Simulation summary

Pt2Ni2AgIrAl6 [I4mm, tetragonal] by DFT-r2SCAN => ΔH_f -0.71 eV atom⁻¹